First-principles data

Calculations on praseodymium metaborate in C2/c, #15 (temperature: 600 K) with DFT-r2SCAN yield a third-order force as a percentage of the second-order force for classical thermal displacements of 17, a percent of heat-carrying phonon scattering due to four-phonon processes of 17 and a percentage contribution of tunneling to thermal conductivity of 19.